{"formula": "monoclinic Cr2 Ni1 Se4", "sg": "C2/m, no. 12", "xc": "r2SCAN", "vibrational Helmholtz free energy at 50 K [meV/atom]": 32, "vibrational Helmholtz free energy at 100 K [meV/atom]": 28, "vibrational Helmholtz free energy at 200 K [meV/atom]": 11, "vibrational Helmholtz free energy at 298 K [meV/atom]": -18, "vibrational Helmholtz free energy at 600 K [meV/atom]": -148, "vibrational Helmholtz free energy at 1000 K [meV/atom]": -379}
{"formula": "monoclinic C3H5AgOS2", "sg": "P2_1/c, no. 14", "xc": "r2SCAN+rVV10", "vibrational Helmholtz free energy at 50 K [meV/atom]": 182, "vibrational Helmholtz free energy at 100 K [meV/atom]": 180, "vibrational Helmholtz free energy at 200 K [meV/atom]": 171, "vibrational Helmholtz free energy at 298 K [meV/atom]": 157, "vibrational Helmholtz free energy at 600 K [meV/atom]": 91, "vibrational Helmholtz free energy at 1000 K [meV/atom]": -37}
{"formula": "PdSe2", "sg": "P21/c", "xc": "r2SCAN+rVV10", "vibrational Helmholtz free energy at 50 K [meV/atom]": 29, "vibrational Helmholtz free energy at 100 K [meV/atom]": 24, "vibrational Helmholtz free energy at 200 K [meV/atom]": 3, "vibrational Helmholtz free energy at 298 K [meV/atom]": -29, "vibrational Helmholtz free energy at 600 K [meV/atom]": -171, "vibrational Helmholtz free energy at 1000 K [meV/atom]": -418}
{"formula": "tetragonal In1 Mg1 O4 Rh1", "sg": "P4_122, no. 91", "xc": "r2SCAN", "vibrational Helmholtz free energy at 50 K [meV/atom]": 70, "vibrational Helmholtz free energy at 100 K [meV/atom]": 69, "vibrational Helmholtz free energy at 200 K [meV/atom]": 62, "vibrational Helmholtz free energy at 298 K [meV/atom]": 47, "vibrational Helmholtz free energy at 600 K [meV/atom]": -32, "vibrational Helmholtz free energy at 1000 K [meV/atom]": -192}
{"formula": "post-perovskite CaRuO3", "xc": "r2SCAN", "vibrational Helmholtz free energy at 50 K [meV/atom]": 66, "vibrational Helmholtz free energy at 100 K [meV/atom]": 65, "vibrational Helmholtz free energy at 200 K [meV/atom]": 58, "vibrational Helmholtz free energy at 298 K [meV/atom]": 44, "vibrational Helmholtz free energy at 600 K [meV/atom]": -36, "vibrational Helmholtz free energy at 1000 K [meV/atom]": -198}
{"formula": "SbO(AsO4)", "sg": "P212121", "xc": "r2SCAN", "vibrational Helmholtz free energy at 50 K [meV/atom]": 79, "vibrational Helmholtz free energy at 100 K [meV/atom]": 78, "vibrational Helmholtz free energy at 200 K [meV/atom]": 70, "vibrational Helmholtz free energy at 298 K [meV/atom]": 55, "vibrational Helmholtz free energy at 600 K [meV/atom]": -23, "vibrational Helmholtz free energy at 1000 K [meV/atom]": -181}
{"formula": "monoclinic Ba6 S5 Te1", "sg": "C2/m, no. 12", "xc": "r2SCAN+rVV10", "vibrational Helmholtz free energy at 50 K [meV/atom]": 22, "vibrational Helmholtz free energy at 100 K [meV/atom]": 16, "vibrational Helmholtz free energy at 200 K [meV/atom]": -10, "vibrational Helmholtz free energy at 298 K [meV/atom]": -47, "vibrational Helmholtz free energy at 600 K [meV/atom]": -206, "vibrational Helmholtz free energy at 1000 K [meV/atom]": -476}
{"formula": "mitrofanovite Pt3Te4", "sg": "R-3m", "xc": "r2SCAN+rVV10", "vibrational Helmholtz free energy at 50 K [meV/atom]": 23, "vibrational Helmholtz free energy at 100 K [meV/atom]": 17, "vibrational Helmholtz free energy at 200 K [meV/atom]": -7, "vibrational Helmholtz free energy at 298 K [meV/atom]": -43, "vibrational Helmholtz free energy at 600 K [meV/atom]": -198, "vibrational Helmholtz free energy at 1000 K [meV/atom]": -462}
{"formula": "tetragonal Li3 O4 U1", "sg": "I4/mmm, no. 139", "xc": "r2SCAN+U", "vibrational Helmholtz free energy at 50 K [meV/atom]": 58, "vibrational Helmholtz free energy at 100 K [meV/atom]": 57, "vibrational Helmholtz free energy at 200 K [meV/atom]": 47, "vibrational Helmholtz free energy at 298 K [meV/atom]": 30, "vibrational Helmholtz free energy at 600 K [meV/atom]": -63, "vibrational Helmholtz free energy at 1000 K [meV/atom]": -241}
{"formula": "YIr2Si2", "sg": "P4/nmm", "xc": "r2SCAN", "vibrational Helmholtz free energy at 50 K [meV/atom]": 38, "vibrational Helmholtz free energy at 100 K [meV/atom]": 35, "vibrational Helmholtz free energy at 200 K [meV/atom]": 18, "vibrational Helmholtz free energy at 298 K [meV/atom]": -8, "vibrational Helmholtz free energy at 600 K [meV/atom]": -131, "vibrational Helmholtz free energy at 1000 K [meV/atom]": -353}
{"formula": "chalcopyrite Ga0.5Al0.5As", "xc": "r2SCAN", "vibrational Helmholtz free energy at 50 K [meV/atom]": 39, "vibrational Helmholtz free energy at 100 K [meV/atom]": 36, "vibrational Helmholtz free energy at 200 K [meV/atom]": 20, "vibrational Helmholtz free energy at 298 K [meV/atom]": -6, "vibrational Helmholtz free energy at 600 K [meV/atom]": -126, "vibrational Helmholtz free energy at 1000 K [meV/atom]": -345}
{"formula": "Li2BaSiSe4", "sg": "I-42m", "xc": "r2SCAN+rVV10", "vibrational Helmholtz free energy at 50 K [meV/atom]": 35, "vibrational Helmholtz free energy at 100 K [meV/atom]": 31, "vibrational Helmholtz free energy at 200 K [meV/atom]": 11, "vibrational Helmholtz free energy at 298 K [meV/atom]": -18, "vibrational Helmholtz free energy at 600 K [meV/atom]": -151, "vibrational Helmholtz free energy at 1000 K [meV/atom]": -386}